Formula, Symmetry, System, Functional, Remark, Calculated energy gap [eV]
K2ZrClI3Br2, No. 8, -, DFT-HSE06, doubtful: this method may have relaxed the cell to another structure than the given one, 3.00
Ca2BiBr, R-3m, "+2% uniaxial strain along [0001], other dimensions held", MN15, -, 1.77